Computed values

We ran TASK on GaBP2 in P3m1 (+2.4% biaxial strain in the (10-10) plane, other dimensions held) and found that its calculated electronic band gap is 0.8 eV.

We ran HSE06 hybrid DFT on weberite-type La₃O₇Ta (uniaxial strain ∥ [100]: +0.5%) and found that its calculated electronic band gap is 5.0 eV. Experimentally, unstrained La3O7Ta (orthorhombic weberite, Cmcm) has a band gap of 4.6 eV.

We ran HSE06+D3(BJ) on ordered Ta₀.₅Nb₀.₅PtS₃Se in Cm (-1.5% (001) biaxial strain) and found that its calculated electronic band gap is 0.0 eV.

We ran HISS on ordered Ba₀.₂₅Ca₀.₇₅Sn₂ in R32 and found that its calculated electronic band gap is 0.0 eV.